compound & symmetry & system & expt. & functional & remark & result \\
\hline
La$_4$Sb$_2$S$_3$ & P$\bar{3}$m1 & - & - & PET-OMAD-S+D3(BJ) (machine-learned potential) & - & elastic constant C44 42.10 GPa; Poisson's ratio (Hill average) 0.329 \\
MgCdZn$_2$S$_4$ (magnesium cadmium zinc sulfide) & I$\bar{4}$2m & - & - & DFT (PBEsol) & without LO-TO splitting & highest zone-center phonon 369 cm⁻¹ \\
Ba2TiNbO6 & Fm-3m & - & - & hybrid DFT (HSE06) & - & computed band gap 0.0 eV \\
intermetallic ZnCd$_2$ & Fm$\bar{3}$m & on the lattice of ZnSn2 & - & hybrid DFT (HSE06) & - & computed band gap 0.0 eV \\
trigonal Ge₆SSeTe₄ & P3m1, #156 & -3% biaxial strain in the (0001) plane, other dimensions held & - & hybrid DFT (HSE06) & doubtful: the gap is so narrow that the bands may be crossed or inverted & computed smallest direct gap 0.792 eV \\
MgHg$_4$O$_5$ (magnesium mercury oxide) & I$\bar{4}$ & - & - & r2SCAN+rVV10 & - & formation energy -0.8 eV per atom \\
CaS$_2$ (calcium sulfide) & C2/c & - & - & DFT (r2SCAN) & - & volume 22 Å³ per atom \\
ScPtNiIn & I-4m2 & - & - & DFT (r2SCAN) & - & computed band gap 0.0 eV \\
BaSrZrPdO6 & F-43m & - & - & MACE-MPA-0+D3(BJ) (machine-learned potential) & - & bulk modulus 144 GPa \\
alpha-AgGaO2 & R-3m & - & AgGaO2 (β, cristobalite structure, Pna21): band gap 2.18 eV & hybrid DFT (HSE06) & - & computed smallest direct gap 3.493 eV \\
Li$_2$TiN$_2$ (lithium titanium nitride) & P$\bar{3}$m1 & - & - & r2SCAN+D3(BJ)-ATM & - & lowest optical phonon at the zone centre (negative if imaginary) 124.4 cm⁻¹; mean electronic relative permittivity 8.819; long-wavelength refractive index (mean over directions) 2.970 \\
InAlGaP$_3$ (indium aluminum gallium phosphide) & Cc & - & - & r2SCAN+D3(BJ)-ATM & - & computed band gap 1.9 eV \\
Mg$_3$HgZn$_4$S$_8$ (magnesium mercury zinc sulfide) & P3m1 & - & - & PET-MAD-S 1.6 (machine-learned potential) & without LO-TO splitting & highest zone-center phonon 409 cm⁻¹ \\
WCu5 & R32 & - & - & DFT-LDA & - & formation energy 0.4 eV per atom \\
NbAuLi & Cmme & on the lattice of NbAuAg & - & SevenNet-0 (machine-learned potential) & doubtful: it relaxed to a cell whose proportions differ from the given one's by over 8%; without LO-TO splitting & highest zone-center phonon 357 cm⁻¹ \\
BaVAsO6 & P312 & - & - & DFT (PBEsol) & without LO-TO splitting & highest zone-center phonon 714 cm⁻¹ \\